DFT (LDA) gives FePtP in P4/nmm (remark: doubtful: it includes the strain energy of another functional's geometry) an E_form of -0.51 eV/atom. BEEF-vdW predicts that Al6P5As in C222, orthorhombic has an E_form of -0.62 eV/atom. DFT-r2SCAN gives Al3Pt2La in P6/mmm, hexagonal an E_form of -1.05 eV/atom. DFT-PBEsol predicts that Cs4Sr4AsPBi2 in I4mm, tetragonal has an E_form of -0.75 eV/atom. r²SCAN-L predicts that AlZrC2 in P4/mmm, tetragonal has an E_form of -0.10 eV/atom. DFT (LDA) predicts that Ru3Fe in C2/m, monoclinic (remark: not the ground state; doubtful: it includes the strain energy of another functional's geometry) has an E_form of 0.19 eV/atom. PET-MAD-S 1.6 (machine-learned potential) predicts that AuYLaGe in Amm2, orthorhombic has an E_form of -0.94 eV/atom. DFT-PBEsol gives In2PBi in I-42d, tetragonal an E_form of -0.04 eV/atom. MACE-MPA-0 (machine-learned potential) predicts that Zn8PdNi3 in Pm-3m, cubic has an E_form of -0.05 eV/atom. DFT-r2SCAN predicts that Ga2Tl2S2TeSe in Pm, monoclinic (remark: doubtful: it relaxed to a cell whose proportions differ from the given one's by over 8%) has an E_form of -0.41 eV/atom. DFT (LDA) predicts that Ca2MgSe3 in Cc (remark: doubtful: it includes the strain energy of another functional's geometry) has an E_form of -1.55 eV/atom. BEEF-vdW predicts that BeZnSn2As4 in I-4 has an E_form of -0.17 eV/atom.